formula	method	200 °C forward rate constant, log10(k/s⁻¹)	300 °C forward rate constant, log10(k/s⁻¹)	400 °C forward rate constant, log10(k/s⁻¹)	log10 of the reverse rate coefficient in s⁻¹ per surface site at 300 °C, for unit coverages of the reacting species
dissociation step *CHCHC → *CHC + *CH on the (100) facet of Ir	harmonic transition-state theory on RPBE//rev-vdW-DF2	2.6	4.5	5.8	-3.3